DFT results

[vdW-DF2] hcp Y (P63/mmc): elastic constant C66 = 24.3 GPa [expt.: C66 = 24.7 GPa (hexagonal, single crystal, 298 K)]